{"compound": "Ni5Sc2B4", "space_group": "Pbam", "method": "PBE", "magnetization M [μ_B/atom]": 0.00}